Calculated properties

Task: estimate the PW91 result for the (110) facet of cubic K3Sb (11.9 Å thick).
Answer: conduction band minimum below the vacuum level 2.25 eV
As measured, K3Sb (cubic, Fm-3m) has an electron affinity of 0.9 eV (p-type).

Task: estimate the DFT-r2SCAN result for the (001) facet of θ-Al2O3 (16.5 Å thick).
Answer: conduction band minimum below the vacuum level 3.17 eV
Measurements on Al2O3 (phase not stated) find an electron affinity of 1.35 eV.

Q: What does RPBE give for the (110) surface of PbSnTe2 in P4/mmm (13.0 Å film)?
A: The conduction band minimum below the vacuum level is 3.41 eV.

Task: estimate the DFT (LDA) result for the (11-20) surface of InAlPAs in R3m (10.1 Å film).
Answer: conduction band minimum below the vacuum level 4.57 eV

Q: What does DFT-PBE give for the (10-10) surface of Ca2PbF6 in P-3m1 (13.9 Å film)?
A: The conduction band minimum below the vacuum level is 1.94 eV.

Q: What does DFT (LDA) give for the (010) facet of ordered Sb2Te1.5Se1.5 in Cm, #8 (6.2 Å thick)?
A: The conduction band minimum below the vacuum level is 4.50 eV.

Task: estimate the RPBE result for the (11-20) facet of GaInAsSb in R3m, #160 (8.5 Å thick).
Answer: conduction band minimum below the vacuum level 3.57 eV

Task: estimate the DFT-PBE result for the (11-20) facet of KO3Br in R3m, #160 (9.1 Å thick).
Answer: conduction band minimum below the vacuum level 2.18 eV